Calculated properties

WVS2Se2 (P3m1), +2% equibiaxial strain in (0001) / r2SCAN+rVV10 / net moment 0.16 μB per atom
MnFeF4 (Cmmm) / HSE06 / net moment 0.17 μB per atom